{"compound": "kesterite BeCu₂Se₄Sn(102) slab", "system": "outermost layer Se, subsurface Cu₂BeSnSe, from the bulk band edges", "method": "r²SCAN", "ionization potential (IP) [eV]": 5.45}
{"compound": "Hg3ZrS2Cl6", "space_group": "P21/c", "system": "(100) surface, ending in SCl over 3 Hg, from the bulk band edges", "method": "r2SCAN+rVV10", "ionization potential (IP) [eV]": 7.29}
{"compound": "MgAlO(PO4)", "space_group": "P21/c", "system": "(100) surface, ending in Mg over O, from the bulk band edges", "method": "r²SCAN", "ionization potential (IP) [eV]": 7.51}
{"compound": "monoclinic Ba₃Ga₃N₅(100) slab", "space_group": "C2/c", "system": "outermost layer Ba, subsurface Ba and 2 N, from the bulk band edges", "method": "r²SCAN", "ionization potential (IP) [eV]": 2.08}
{"compound": "Ba5Sb3", "space_group": "P63/mcm", "system": "(10-11) surface, ending in half a plane of Ba over Sb, Ba, BaSb, Ba, Sb, 2 Ba and Sb, from the bulk band edges", "method": "r2SCAN+rVV10", "ionization potential (IP) [eV]": 2.85}
{"compound": "C8H10K4O13", "space_group": "C2", "system": "(20-1) surface, ending in K over KO, from the bulk band edges", "method": "HSE06", "ionization potential (IP) [eV]": 6.37}
{"compound": "orthorhombic BCCl₂NSr₃(101) slab", "space_group": "Pnma", "system": "outermost layer half a layer of Sr, subsurface C, half a layer of Sr and Cl, from the bulk band edges", "method": "r²SCAN", "ionization potential (IP) [eV]": 3.05}
{"compound": "triclinic F₁₂Ta₂V(010) slab", "space_group": "P1̄", "system": "outermost layer half a layer of F, subsurface Ta, half a layer of F and V, from the bulk band edges", "method": "r2SCAN+U+rVV10", "ionization potential (IP) [eV]": 6.15}